Computed values

Task: estimate the hybrid DFT (HSE06) result for T2-MgAl₂C₂ (space group No. 164).
Answer: electronic dielectric constant 7.14, refractive index (RI) 2.67, birefringence Δn 0.176, reflectivity below the band gap 0.207 and α_e 9.14 Å³ per formula unit

Q: What does r2SCAN+U and HSE06 give for BaCr(AsO4)2 (space group C2/m)?
A: The electronic dielectric constant is 3.72, the ionic contribution to the dielectric constant is 9.65, the refractive index (RI) is 1.93, the birefringence Δn is 0.218, the reflectivity below the band gap is 0.101 and the α_e is 19.3 Å³ per formula unit.

Q: What does hybrid DFT (HSE06) give for O20 V5 W3 (space group No. 1)?
A: The electronic dielectric constant is 4.59, the refractive index (RI) is 2.14, the birefringence Δn is 0.151, the reflectivity below the band gap is 0.132 and the α_e is 46.2 Å³ per formula unit.

Q: What does hybrid DFT (HSE06) give for Yb2Ru2O7 (space group Fd-3m)?
A: The electronic dielectric constant is 6.20, the refractive index (RI) is 2.49, the birefringence Δn is 0.000, the reflectivity below the band gap is 0.182 and the α_e is 19.4 Å³ per formula unit.